According to r2SCAN+rVV10, the etch step *W + *O → WO(g) (the W is an adatom, and takes O from the terrace) on W(110) with its terrace covered by 0.9 O per nm² (surface area of 1.13 nm² per cell) has a ZPE correction to the activation energy of -0.02 eV.
At the r2SCAN+rVV10 level, the ligand transfer F* + SiCl4 → Cl* + SiFCl3, which hands Cl to a top Sn atom (originally bonded to 6 F) on (001) facet of SnF4 (surface area of 1.65 nm² per cell) shows a zero-point vibrational energy correction to the barrier from the adsorbed state of 0.00 eV, a ΔZPE of the transition state relative to the separated reactants of 0.02 eV, a change in zero-point energy on adsorption, before reaction of 0.02 eV and a zero-point energy correction to the reaction energy, from separated reactants to separated products of 0.01 eV.
According to r2SCAN+rVV10, the reaction O-SiMe3* + O → O-SiMe2(CH2)* + OH (hydrogen abstraction by a radical; following O-H* + SiMe3(NMe2) → O-SiMe3* + HNMe2; the grafted Si is bonded to one O of the surface) on low-cristobalite SiO2(101) with 4.9 single silanol groups per square nanometre (A = 1.63 nm² per surface cell) has a zero-point correction to Ea from the adsorbed state of -0.11 eV, a ZPE(TS) − ZPE(separated reactants) of -0.13 eV, a zero-point vibrational contribution to ΔE_ads in the pre-reaction state of -0.02 eV and a zero-point energy correction to the reaction energy from the separated reactants to the separated products of -0.14 eV.
At the r2SCAN+rVV10 level, the reaction H* + H* → H2(g) (recombinative desorption) at the two atoms of one dimer (Si-H and Si-H) on otherwise clean Si(001)-2×1, with one Ge atom just under the site (2.36 nm² cell) shows a zero-point energy correction to the activation energy of -0.11 eV and a zero-point energy correction to the reaction energy to the separated products of -0.16 eV.
At the r2SCAN+rVV10 level, the reaction Cl* + H* → HCl(g) (recombinative desorption) at the two atoms of one dimer (Si-Cl and Si-H) on otherwise H-covered Si(001)-2×1, with one Ga atom just under the site (2.36 nm² cell) shows a zero-point energy correction to the activation energy of -0.11 eV and a zero-point energy correction to the reaction energy to the separated products of -0.06 eV.
At the r2SCAN+rVV10 level, the etch step (*Si)3SiCl + H2O(g) → (*Si)2SiCl(OH) + *SiH (H2O breaking the Si-Si back bond) on Si(111):H (1 H per top Si) (simulation cell of 1.15 nm²) shows a ZPE(TS) − ZPE(adsorbed reactant) of -0.10 eV, a ΔZPE (separated reactants → TS) of -0.07 eV, a vibrational zero-point correction to ΔE_ads of the unreacted molecule of 0.03 eV and a ΔZPE of reaction, from isolated reactants to product of 0.03 eV.
According to r2SCAN+rVV10, the etch step (*N)2(*NH)SiF + HCl(g) → (*N)2SiClF···*NH2 (HCl adding across the Si-N back bond (to *NH)) on β-Si3N4(0001) with F and NH coverages of 6.0 and 6.0 nm⁻² (simulation cell of 1.50 nm²) has a ZPE(TS) − ZPE(adsorbed reactant) of 0.08 eV, a ΔZPE (separated reactants → TS) of 0.12 eV, a vibrational zero-point correction to ΔE_ads of the unreacted molecule of 0.03 eV and a ΔZPE of reaction, from isolated reactants to product of 0.19 eV.
According to r2SCAN+rVV10, the reaction P (adatom) + Si (top layer) → P (top layer) + Si (adatom) (an adatom's exchange into the top layer) on clean Si0.75Ge0.25(001)-(2×1) surface of a layer commensurate with the silicon lattice (−1.0% in-plane strain) (A = 2.36 nm² per surface cell) (remark: one random arrangement of the alloy) has a zero-point energy correction to the activation energy of -0.03 eV and a zero-point vibrational contribution to the energy of reaction of -0.01 eV.
At the r2SCAN+rVV10 level, the reaction O-H* + O-GaEt2* → (O)2GaEt* + C2H6 (later ligand exchange; following O-H* + GaEt3 → O-GaEt2* + C2H6; the grafted Ga is bonded to one O and one OH of the surface) on β-Ga2O3(010), hydroxylated, terminal OH 5.8 nm⁻², bridging OH 5.8 nm⁻² (A = 1.37 nm² per surface cell) shows a zero-point energy correction to the activation energy of -0.13 eV and a zero-point energy correction to the reaction energy to the separated products of 0.00 eV.
According to r2SCAN+rVV10, the reaction O-H* + O-SiH2(NEt2)* → (O)2SiH2* + HNEt2 (later ligand exchange; following O-H* + SiH2(NEt2)2 → O-SiH2(NEt2)* + HNEt2; the grafted Si is bonded to one O of the surface) on hydroxylated α-Al2O3(0001), with 15.3 bridging OH per nm² (1.37 nm² cell) has a zero-point energy correction to the activation energy of -0.09 eV.
At the r2SCAN+rVV10 level, the ligand transfer O* + Hacac → O-H* + acac*, which hands acac to a top In atom (originally bonded to 5 O) on In2O3 (bixbyite), (111) surface, no adsorbates (surface area of 1.78 nm² per cell) shows a zero-point vibrational energy correction to the barrier from the adsorbed state of -0.11 eV, a ΔZPE of the transition state relative to the separated reactants of -0.10 eV, a change in zero-point energy on adsorption, before reaction of 0.01 eV and a ΔZPE of reaction (separated reactants → product) of 0.01 eV.
According to r2SCAN+rVV10, the reaction Bi (adatom) + Sb (top layer) → Bi (top layer) + Sb (adatom) (an adatom's exchange into the top layer) on clean GaSb(110) (1.58 nm² cell) has a zero-point energy correction to the activation energy of -0.01 eV and a zero-point vibrational contribution to the energy of reaction of -0.01 eV.
At the r2SCAN+rVV10 level, the etch step (*Ge)GeF3 + HF(g) + NH3(g) → *GeH + GeF4(g) + NH3(g) (HF breaking the last Ge-Ge back bond, with NH3 as the proton's relay; once the site has reacted with 2 HF) on (110) surface of germanium with one H atop every top-layer Ge atom (surface area of 1.36 nm² per cell) (remark: the saddle covers only a later part of the step) shows a zero-point vibrational energy correction to the barrier from the adsorbed state of -0.10 eV and a ΔZPE of the transition state relative to the separated reactants of 0.05 eV.
At the r2SCAN+rVV10 level, the reaction Hf(NMe2)4 → Hf(NMe2)3* + NMe2* (dissociative adsorption) on bare wurtzite ZnO(10-10) (1.34 nm² cell) (remark: crowded by its periodic images; the saddle covers only a later part of the step) shows a zero-point correction to Ea from the adsorbed state of -0.01 eV and a ZPE(TS) − ZPE(separated reactants) of -0.03 eV.
At the r2SCAN+rVV10 level, the reaction Pt(MeCp)Me3 → C9H15Pt* + H* (dissociative adsorption) on clean (111) surface of Ir (A = 1.02 nm² per surface cell) shows a zero-point correction to Ea from the adsorbed state of -0.15 eV, a ZPE(TS) − ZPE(separated reactants) of -0.15 eV, a zero-point vibrational contribution to ΔE_ads in the pre-reaction state of -0.01 eV and a ΔZPE of reaction (separated reactants → product) of -0.15 eV.
At the r2SCAN+rVV10 level, the etch step Cl2(g) → Cl (on 1 Hf and 1 O) + Cl (on 1 Hf) (Cl2 breaking its Cl-Cl bond) on clean (-111)-oriented slab of monoclinic HfO2 (surface area of 1.31 nm² per cell) (remark: the saddle covers only a later part of the step) shows a zero-point vibrational energy correction to the barrier from the adsorbed state of 0.01 eV and a ΔZPE of the transition state relative to the separated reactants of 0.04 eV.